Simulation summary

- Ti3C2 (P-3m1): rev-vdW-DF2 N(E) within ~0.2 eV of EF 0.651 states/eV per atom
- SrPdZn3 (I4mm): AM05 N(E) within ~0.2 eV of EF 0.445 states/eV per atom